Calculated properties

With GGA-PBEsol, we obtain for the (100) GaCd2AgO4 surface (I-42m) (10.2 Å thick film) a conduction band minimum below the vacuum level of 6.43 eV.

Calculations on the (110) Al2GeTe surface (I-42d) (10.5 Å thick film) with r²SCAN yield a conduction band minimum below the vacuum level of 4.32 eV.